Calculated properties

| Compound | Symmetry | Functional | Result |
|---|---|---|---|
| CsCl-type IrGa | - | r²SCAN | ε2 at 0.5 eV excluding the intraband (Drude) term 20; ε2 at 0.75 eV excluding the intraband (Drude) term 26; ε2 at 1 eV excluding the intraband (Drude) term 25; ε2 at 1.25 eV excluding the intraband (Drude) term 24; ε2 at 1.5 eV excluding the intraband (Drude) term 21; ε2 at 2 eV excluding the intraband (Drude) term 16 |
| Zr6RhAu | Pm-3 | r²SCAN | average atomic basin volume of zirconium from Bader analysis 17.7 Å^3; average atomic basin volume of rhodium from Bader analysis 28.1 Å^3; average atomic basin volume of gold from Bader analysis 29.1 Å^3 |